crystal; symmetry; theory; remark; ΔH_mix relative to RuAgO4 (I41/a) and FeAgO4 (I41/a) [meV atom⁻¹]
FeRuAg2O8; I-4, No. 82; r²SCAN; doubtful: the cell and its end members may not have kept one structure; -37.97